Computed values

[ωB97M-V/SMD//B3LYP-D4 with no outer waters] [Sb(C2O4)(OH)2]⁻ anion in water, seesaw, singlet, ligand bound by 2 carboxyl O; ligand, in any protonation state: oxalate: minimum Wiberg bond order between Sb and a carboxyl O of the ligand = 0.26, largest Wiberg bond index between Sb and a carboxyl O of the ligand = 0.47, minimum antimony–hydroxide Wiberg bond index = 0.65, largest Sb–hydroxide Wiberg bond order = 0.71